r2SCAN+U predicts that monoclinic Na2CaNpO4 [P2/m] has a volume per atom of 14.2 A^3/atom.
r2SCAN+rVV10 shifted to the HSE06 gap predicts that Bi5O7Br [Cmce] has a photon energy hν at the 1 per micron onset of direct absorption of 4.12 eV, a calculated offset of the absorption onset above the band gap of 0.16 eV, a photon energy hν at the 10 per micron onset of direct absorption of 4.44 eV, an optical absorption coefficient for vertical transitions at a wavelength of 589 nm of 0.00 per μm and a maximum theoretical PV efficiency for a 0.5-micrometer-thick absorber (direct absorption only) of 0.0 %.
r²SCAN gives tetragonal SrAu2Al2 [P4/nmm] a volume per atom of 21.2 A^3/atom.
r2SCAN+U predicts that monoclinic Rb2WCl2F4 [C2/m] has a principal EFG component V_zz at the Rb site of 2.94 ×10²¹ V/m², a Rb-site field-gradient asymmetry parameter of 0.99, an absolute value of eQV_zz/h at the rubidium nucleus of 9.51 MHz, a max. NQR freq. (Rb) of 5.47 MHz, a principal EFG component V_zz at the W site of 9.47 ×10²¹ V/m² and a W-site field-gradient asymmetry parameter of 0.39.
r²SCAN predicts that MnPd2Ag [P4/mmm] has an E_f of -0.31 eV/atom.
r²SCAN predicts that orthorhombic BaAg3Ga [Imma] has an interband ε_2 at 3 eV of 7.5 and an interband ε_2 at 5 eV of 4.0.
r2SCAN with spin–orbit coupling predicts that monoclinic ScZrFe [C2/m] has a MCA constant of 0.25 MJ/m³ and a magnetocrystalline energy of 0.094 meV per magnetic atom.
r²SCAN predicts that orthorhombic SrIn [Fdd2] has an elastic stiffness C44 of 11.2 GPa, an elastic stiffness C55 of 30.6 GPa and an elastic stiffness C66 of 25.1 GPa.
r²SCAN predicts that trigonal BaAlRuO6 [P312] has a pressure coefficient of the band gap dE_g/dP of 11.4 meV/GPa, a calculated volume deformation potential of the band gap a_V of -0.94 eV, a calculated V(∂E_g^dir/∂V) of -1.01 eV, a log-log slope of magnetic moment versus volume of 0.09 and a bulk modulus −V(∂P/∂V) of 82.4 GPa.
r2SCAN+U gives monoclinic Ag2CuNiF6 [P21/c] an elastic stiffness C11 of 118 GPa, an elastic stiffness C12 of 69.6 GPa, an elastic stiffness C13 of 72.2 GPa, an elastic stiffness C22 of 111 GPa, an elastic stiffness C23 of 67.4 GPa and an elastic stiffness C33 of 110 GPa.
r²SCAN gives tetragonal Hf2MoNi [P4/mmm] an unscreened Drude plasma energy of 4.91 eV, a smallest eigenvalue of the unscreened plasma frequency tensor of 4.41 eV, an energy of the lowest-lying plasmon of 12.45 eV, a LSPR quality factor −ε′/ε″ (λ = 633 nm) of 0.05, an opaque-surface solar absorptance α_sol of 40 % and a light transmittance τ_v of a 10 nm layer of 25 %.
r²SCAN gives Sc5In2 [R-3m] a saturation magnetization of 0.042 T and a spin polarisation at the Fermi level of -11 %.